DFT results

BEEF-vdW on rev-vdW-DF2 geometries gives an ordered monolayer of the phosphonic acid C18H39O3P (R-PO(OH)2 → RPO3* + H2, R = octadecyl) on bare Al(111) (4.84 molecules per nm², 1 per cell) (remark: not checked against measurements) a work function of the uncoated surface of 4.32 eV.
HSE06 at r²SCAN's lattice gives the (Si_Hf + V_O) complex in HfO2 (space group Pca2_1) (net charge +2, oxygen site of coordination number 3, defect symmetry C1) (remark: the structure may be metastable in r2SCAN) a mean distance from Si to 4 O neighbours (for the defect's Si) of 1.678 Å.
r2SCAN gives fluorine substituting for oxygen in amorphous gallium zinc oxide with Ga:Zn = 1:5 (O site, originally CN = 3 with r(O–Ga) = 1.80, 1.82 Å and r(O–Zn) = 1.96 Å, E_C − E_F = 0, w.r.t. ½F2 and ½O2) (remark: a learned potential made the glass; not checked against measurements; one site in one model; includes a lasting rearrangement of the glass) a formation energy (charge +1) of -1.16 eV.
HSE06 ΔSCF on r²SCAN geometries predicts that the nearest metal to an H on metal at an O vacancy holding one H (charge -1; with two electrons trapped on metals) in non-crystalline In-Zn oxide of metal composition In:Zn = 2:1 (remark: not checked against measurements; a learned potential made the glass; without the cell's charged background, about 0.2 eV higher per unit of positive charge; most sites may ionize in a larger cell; some sites aren't minima in HSE06; some sites include a lasting rearrangement of the glass; most sites are probably less stable than at charge +1) has a core-level Zn 2p binding-energy shift (relative to its element's mean in the defect-free film, lowest of 8 sites where that is Zn) of -0.02 eV and a core-level Zn 2p binding-energy shift (relative to its element's mean in the defect-free film, highest of 8 sites where that is Zn) of 0.41 eV.
HSE06 on r²SCAN geometries predicts that an H atom (neighbours Zn at 1.72 Å (which has 3 O), In at 1.96 Å (4 O); nearest O at 2.44 and 2.46 Å) at an O vacancy with one H 2.2 Å away (charge -1; as H on metal; the missing O was bonded to 2 In and 1 Ga; the metals nearest to the vacant site are In at 1.4 Å, In at 1.9 Å, Ga at 2.9 Å, Zn at 3.0 Å and Ga at 3.1 Å) in low-density a-InGaZnO4 (ρ = 5.53 g/cm³) (remark: such values missed their lab check, which had only other elements; a learned potential made the glass; it may ionize in a larger cell; metals trap two of the electrons, and in HSE06 such forms are almost never as stable as charge +1) has a quadrupole coupling C_Q of ²H of -0.037 MHz and a field-gradient asymmetry η of 0.70.
harmonic transition-state theory on r²SCAN+rVV10//rev-vdW-DF2 gives the reaction MoO2I2* → MoO2I* + I* on Mo(110) precovered with 14.3 Al per nm² (1.12 nm² cell) (remark: the same calculation in rev-vdW-DF2 missed its lab check on clean surfaces' barriers; it may split as it lands; may be too fast, as any rise to the separated fragments isn't counted) a log10 of the forward rate constant in s⁻¹ (200 °C) of 6.6, a log10 of the forward rate constant in s⁻¹ (300 °C) of 7.5 and a log10 of the forward rate constant in s⁻¹ (400 °C) of 8.2.
r²SCAN+rVV10 predicts that ClF3 adsorbed on hydroxylated wurtzite ZnO(0001) with 5.6 bridging OH per nm² (associative (non-dissociative) adsorption at 0.92 nm⁻²) (remark: partly dissociated, with a bond stretched by over 18%; the slab has an unscreened polarization field; at best metastable, as a reacted form is lower in r2SCAN+rVV10; a bond of the surface opens) has a net Bader charge on the adsorbate of -0.56 e and a vacuum level shift on adsorption of 1.67 eV.
DD-r²SCAN gives the (La_Ca + La_Ca) complex in fluorite CaF2 (lowest-energy configuration for each charge state) (remark: not checked against measurements) a relaxation volume (charge +1, Fermi level at the valence band top) of 21.8 Å³ and a relaxation volume (charge +1, Fermi level at the conduction band bottom) of 33.1 Å³.
rev-vdW-DF2 gives Cl transfer to the surface (Nb(CH3)3Cl2* → Nb(CH3)3Cl* + Cl*) on the Si-terminated NbSi2(10-12) slab with a preadsorbed I layer of 5.2 atoms nm⁻² (cell cross-section 1.53 nm^2) (remark: the surface itself rearranges; the layer rearranges into a higher form than its reference, and a lower one may exist) a Nb-Cl distance in the transition state (breaking bond) of 3.12 Å, a magnitude of the transition state's imaginary frequency (rigid slab) of 111 cm-1, a net Bader charge on the adsorbate in the transition state of -1.16 e and a zero-point correction to the forward barrier of 0.08 eV.
LAK on r²SCAN geometries gives an O atom (bonded to 4 Zn; 3.20 Å from the defect) at an O vacancy (charge 0; the missing O was bonded to 2 Ga and 1 Zn; nearest metals Ga at 1.6 Å, Zn at 1.7 Å, Ga at 2.8 Å, Zn at 3.0 Å and Ga at 3.2 Å) in amorphous Ga-Zn oxide (Ga:Zn = 1:1) (remark: such values missed their lab check; a learned potential made the glass) a quadrupole coupling C_Q of ¹⁷O of -3.75 MHz.
HSE06 ΔSCF on r²SCAN geometries gives a Zn atom (neighbours O at 1.97, 1.99, 2.27 and 2.29 Å; H at 1.64 Å; nearest metal Ga at 2.87 Å; 1.64 Å from the defect) at interstitial H (charge -1; as H on metal; nearest metals Zn at 1.6 Å, Zn at 1.7 Å, In at 2.9 Å, In at 2.9 Å and Zn at 3.0 Å) in amorphous In-Ga-Zn oxide (In:Ga:Zn = 1:1:4) (remark: not checked against measurements; a learned potential made the glass; usually not the lowest form at this charge; without the cell's charged background, about 0.2 eV higher per unit of positive charge) a core-level Zn 2p binding-energy shift (relative to its element's mean in the defect-free film) of 0.19 eV.
BEEF-vdW on rev-vdW-DF2 geometries predicts that an ordered monolayer of the thiol C6HF5S (R-SH → RS* + H*, R = pentafluorophenyl, H* on a surface anion) on unmodified GaN (10-10) surface (coverage 3.04 molecules nm⁻², 1 per surface cell) (remark: this kind of calculation missed its lab check; such changes were mostly too negative) has a change in work function on coating (the step in the vacuum level, with no band bending) of 0.58 eV.